Crystal; Space group; Theory; Cell parameter a [angstrom]; b [angstrom]; Lattice constant c [angstrom]; ρ [g cm⁻³]; Average nearest-neighbor distance [angstrom]; Angle β between the conventional lattice vectors a and c [degrees]
Ba2Ge3Rh2Si3; C2; r2SCAN; 6.255; 10.38; 6.265; 6.393; 2.632; 91.00